Calculated properties

* As₂FeV (P2₁/m, No. 11): r²SCAN volume per atom 15 Å³/atom
* AsLiPtS₂ (Cmc2₁, No. 36): GGA-PBE magnetic moment per atom 0.0 μ_B/atom